Simulation summary

crystal & system & theory & remark & quadrupole coupling C_Q of ⁷¹Ga [MHz] & field-gradient asymmetry η \\
\hline
low-density amorphous InGaZnO4 (5.53 g/cm³) & Ga atom (neighbours O at 1.86, 1.89 and 1.92 Å; H at 1.54 Å; nearest metal Ga at 2.75 Å; 1.54 Å from the defect) at an O vacancy holding one H (charge -1; as H on metal; the missing O was bonded to 3 In and 1 Ga; nearest metals Ga at 1.9 Å, In at 2.6 Å, In at 2.7 Å, In at 3.1 Å and Ga at 3.2 Å) & r²SCAN & such values missed their lab check; a learned potential made the glass; metals trap two of the electrons, and in HSE06 such forms are almost never as stable as charge +1; includes a lasting rearrangement of the glass & -33.7 & 0.41 \\